DFT results

Li5In4 [P-3m1]
functional: revTPSS
density of states within about 0.2 eV of the Fermi level: 0.166 states/eV per atom

rock-salt TaC [Fm-3m], at 3 GPa
functional: revTPSS
density of states within about 0.2 eV of the Fermi level: 0.307 states/eV per atom
mean Fermi velocity: 9.761 10⁵ m/s

TiWSi4 [F222]
functional: PBE
density of states within about 0.2 eV of the Fermi level: 0.329 states/eV per atom

GeTiCSn [Pmm2]
functional: PBE
density of states within about 0.2 eV of the Fermi level: 0.625 states/eV per atom

MnAs [P6_3/mmc], started as wurtzite
functional: MS2
remark: not the ground state
density of states within about 0.2 eV of the Fermi level: 0.617 states/eV per atom
mean Fermi velocity: 4.407 10⁵ m/s
spin polarisation near the Fermi level: -4.08 %
largest spin moment on one atom: 3.652 μB
experiment: ordered moment = 3.4 μB (NiAs type, for Mn)

TaSe2, ultrathin sheet
functional: PBEsol
density of states within about 0.2 eV of the Fermi level: 0.795 states/eV per atom

L12 LaPd3 [Pm-3m]
functional: LDA
remark: doubtful
density of states within about 0.2 eV of the Fermi level: 0.234 states/eV per atom
mean Fermi velocity: 7.550 10⁵ m/s

CoPd3Ni2Si3 [I-4m2]
functional: PBEsol
density of states within about 0.2 eV of the Fermi level: 0.662 states/eV per atom

rock-salt ScP [Fm-3m]
functional: r2SCAN+rVV10
density of states within about 0.2 eV of the Fermi level: 0.105 states/eV per atom

WMo5 [P2/m]
functional: WC
density of states within about 0.2 eV of the Fermi level: 0.587 states/eV per atom

rock-salt LaAs [Fm-3m], +1.5% uniaxial strain along [110]
functional: optB88-vdW
remark: doubtful
density of states within about 0.2 eV of the Fermi level: 0.102 states/eV per atom

Ta2AsP [Imm2]
functional: WC
density of states within about 0.2 eV of the Fermi level: 0.138 states/eV per atom

hcp Ru [P63/mmc], +1.5% biaxial strain in the (0001) plane
functional: optB86b-vdW
density of states within about 0.2 eV of the Fermi level: 0.805 states/eV per atom
mean Fermi velocity: 6.702 10⁵ m/s
energy relative to the unstrained cell: 12.02 meV/atom
mean in-plane stress, positive in tension: 9.295 GPa

Ta2WC3 [I4/mmm]
functional: PBE
density of states within about 0.2 eV of the Fermi level: 0.381 states/eV per atom

ordered PtPdGe0.5Si1.5 [Pm]
functional: LDA
density of states within about 0.2 eV of the Fermi level: 0.258 states/eV per atom

AuIn3 [P4/mmm]
functional: r2SCAN
density of states within about 0.2 eV of the Fermi level: 0.394 states/eV per atom
mean Fermi velocity: 10.18 10⁵ m/s

MnCoIn [F-43m]
functional: PBEsol
density of states within about 0.2 eV of the Fermi level: 1.283 states/eV per atom
mean Fermi velocity: 2.220 10⁵ m/s
spin polarisation near the Fermi level: -66.69 %
largest spin moment on one atom: 3.426 μB

Fe [Fm-3m]
functional: PW91
remark: doubtful
density of states within about 0.2 eV of the Fermi level: 1.738 states/eV per atom
mean Fermi velocity: 3.551 10⁵ m/s

FeCo2Sn3 [Cmmm]
functional: PBEsol
density of states within about 0.2 eV of the Fermi level: 1.046 states/eV per atom
spin polarisation near the Fermi level: -59.56 %
largest spin moment on one atom: 1.433 μB

Nb2VN3 [P-6m2]
functional: LDA
density of states within about 0.2 eV of the Fermi level: 0.155 states/eV per atom

Ru5Pt3 [P-6m2], +2.4% biaxial strain in the (0001) plane, other dimensions held
functional: PBEsol+SOC
density of states within about 0.2 eV of the Fermi level: 1.182 states/eV per atom

Hf2VN3 [I4/mmm]
functional: TPSS
density of states within about 0.2 eV of the Fermi level: 0.341 states/eV per atom
spin polarisation near the Fermi level: 8.64 %
largest spin moment on one atom: 1.411 μB

rock-salt ZrN, -0.8% uniaxial strain along [110]
functional: LDA
density of states within about 0.2 eV of the Fermi level: 0.324 states/eV per atom
mean Fermi velocity: 10.33 10⁵ m/s

W2Mo [P-3m1], -1.5% biaxial strain in the (0001) plane
functional: WC
density of states within about 0.2 eV of the Fermi level: 0.494 states/eV per atom
mean Fermi velocity: 8.101 10⁵ m/s